Computed values

Q: What does rev-vdW-DF2 give for Cl on the S site (site 2 of 3) in trigonal PtS3SeTa (space group P3m1) (substituted fraction x = 1/12) (remark: doubtful: it includes the strain energy of another functional's geometry)?
A: The substitution energy is 0.68 eV.

Task: estimate the DFT-PBEsol result for Ge on the Si site (next to 4 Ni and 5 Pd) in monoclinic NiPdSi (space group Cm) (substituted fraction x = 1/9).
Answer: lattice constant a 6.368 Å, lattice constant b 11.34 Å, lattice constant c 3.139 Å, mean distance from the doped site to its 9 nearest neighbours 2.453 Å and change in volume per atom 0.650 %